Computed values

Q: What does r2SCAN+rVV10 give for the reaction P=O + NH3 → P(NH2)-OH of one molecule with one P=O bond in borophosphosilicate glass with three B and two P to 14 Si (modelled as Si28B6P4O75) (at one 1.45 Å bond picked as typical, with the attacked P bonded to O at 1.45, O at 1.56, O at 1.56 and O at 1.58 Å, and the double bond's O to 1 P) (remark: the glass is a bond-switching model)?
A: The zero-point correction to the transition-state energy (relative to the free gas and the empty glass) is 0.01 eV and the zero-point correction to the reaction energy (from the free gas and the empty glass) is 0.13 eV.

Q: What does r2SCAN+rVV10 give for the reaction C4H12NSi* + H2 → C4H13NSi + H* at a full inhibitor layer of bis(dimethylamino)dimethylsilane (bound by SiMe2(NMe2)2 → SiC4H12N* + C2H6N*; 1.1 per nm²) on clean TiN(100) surface (1.78 nm² cell) (remark: its electronic state is in doubt; other bonds change too)?
A: The zero-point correction to the transition-state energy (relative to the separated reactants) is 0.17 eV.

Q: What does r2SCAN+rVV10 give for the reaction Mg-O + H2O → Mg-OH + H-O of one molecule with one Mg-O bond in a-MgAl₂O₄ (at one 2.05 Å bond picked as typical, with the attacked Mg bonded to 5 O, and the leaving O to 3 Al and 1 Mg at angles of 96°, 111° and 114° to the bond) (remark: a learned potential made the glass; other bonds change too; rough, as the saddle's unstable mode wasn't resolved; the attacked bond doesn't fully break)?
A: The zero-point correction to the transition-state energy (relative to the free gas and the empty glass) is 0.04 eV.

Task: estimate the r2SCAN+rVV10 result for the reaction Si-N + H2S → Si-SH + H-N of one molecule with one Si-N bond in a-SiCN:H (39 at.% H, Si₃₆N₂₂C₂₈H₅₄) (at one 1.73 Å bond picked as typical, with the attacked Si bonded to 2 N and 2 C, and the leaving N to 1 H and 2 Si at angles of 121° and 123° to the bond) (remark: the glass is a bond-switching model; the attacked bond doesn't fully break).
Answer: zero-point correction to the transition-state energy (relative to the free gas and the empty glass) 0.13 eV and zero-point correction to the reaction energy (from the free gas and the empty glass) 0.20 eV

Task: estimate the r2SCAN+rVV10 result for the etch step (*Si)3SiCl + Cl(g) → (*Si)2SiCl2 + *Si• (Cl• breaking the Si-Si back bond) on Si(111) terminated with one Cl per outermost Si atom (1.15 nm² cell) (remark: its electronic state is in doubt; the etchant has already bound at the start; the saddle may be that of another motion; without the halogen atom's spin-orbit coupling).
Answer: zero-point correction to the transition-state energy (relative to the separated reactants) 0.01 eV

Task: estimate the r2SCAN+rVV10 result for the reaction Si-O + HBr → Si-Br + H-O of one molecule with one Si-O bond in phosphosilicate glass (P/Si molar ratio 0.125, simulated as Si₃₂P₄O₇₄) (at one 1.63 Å bond picked for a low transition state, with the attacked Si bonded to 4 O, and the leaving O to 2 Si at an angle of 127° to the bond) (remark: the glass is a bond-switching model; rough, as the saddle's unstable mode wasn't resolved).
Answer: zero-point correction to the transition-state energy (relative to the free gas and the empty glass) 0.07 eV

Q: What does r2SCAN+rVV10 give for the reaction Si-N + HBr → Si-Br + H-N of one molecule with one Si-N bond in a-Si₂N₂O (at one 1.75 Å bond picked as typical, with the attacked Si bonded to 2 O and 2 N, and the leaving N to 3 Si at angles of 131° and 132° to the bond) (remark: a learned potential made the glass; rough, as the saddle's unstable mode wasn't resolved)?
A: The zero-point correction to the transition-state energy (relative to the free gas and the empty glass) is 0.11 eV.

Q: What does r2SCAN+rVV10 give for the etch step (*Si)2GeF2 + F(g) → (*Si)GeF3 + *Si• (F• breaking the Ge-Si back bond, from the Ge side; once the site has reacted with 1 F2) on Si₀.₅Ge₀.₅(100)-(2×1), with one F on each dimer atom (at a site where one Ge atom starts bonded to F at 1.72, F at 1.77, Si at 2.39, Si at 2.40 Å, 1.22 nm² cell) (remark: one random arrangement of the alloy; the etchant has already bound at the start; the saddle may be that of another motion)?
A: The zero-point correction to the transition-state energy (relative to the separated reactants) is 0.02 eV.

Q: What does r2SCAN+rVV10 give for the reaction Sr-O + H2O → Sr-OH + H-O of one molecule with one Sr-O bond in a-SrTiO₃ (at one 2.59 Å bond picked as typical, with the attacked Sr bonded to 7 O, and the leaving O to 1 Ti and 3 Sr at angles of 106°, 110° and 118° to the bond) (remark: a learned potential made the glass; other bonds change too; the attacked bond doesn't fully break)?
A: The zero-point correction to the transition-state energy (relative to the free gas and the empty glass) is 0.00 eV and the zero-point correction to the reaction energy (from the free gas and the empty glass) is 0.11 eV.

Q: What does r2SCAN+rVV10 give for the reaction La-O + NH3 → La-NH2 + H-O of one molecule with one La-O bond in a-LaAlO₃ (at one 2.79 Å bond picked for a low transition state, with the attacked La bonded to 6 O, and the leaving O to 4 La at angles of 87°, 127° and 130° to the bond) (remark: a learned potential made the glass; other bonds change too; the attacked bond doesn't fully break)?
A: The zero-point correction to the transition-state energy (relative to the free gas and the empty glass) is 0.01 eV and the zero-point correction to the reaction energy (from the free gas and the empty glass) is 0.10 eV.

Task: estimate the r2SCAN+rVV10 result for the reaction Si-C + NH3 → Si-NH2 + H-C of one molecule with one Si-C bond in hydrogenated amorphous silicon carbonitride (SiCN:H) with 21% H (modelled as Si46N32C26H28) (at one 1.9 Å bond picked as typical, with the attacked Si bonded to 2 N and 2 C, and the leaving C to 2 H and 2 Si at angles of 107°, 110° and 112° to the bond) (remark: the glass is a bond-switching model; this glass's gap and easiest reactions may be those of defects; the highest of 2 saddles; a higher saddle may lie on the way).
Answer: zero-point correction to the transition-state energy (relative to the free gas and the empty glass) 0.11 eV

Task: estimate the r2SCAN+rVV10 result for the reaction Si-O + H2O → Si-OH + H-O of one molecule with one Si-O bond in non-crystalline SiOₓ of composition x = 1.75 (Si₄₀O₇₀ cell) (at one 1.63 Å bond picked as typical, with the attacked Si bonded to 4 O, and the leaving O to 2 Si at an angle of 139° to the bond) (remark: the glass is a bond-switching model; the highest of 2 saddles; rough, as the saddle's unstable mode wasn't resolved; a higher saddle may lie on the way).
Answer: zero-point correction to the transition-state energy (relative to the free gas and the empty glass) 0.09 eV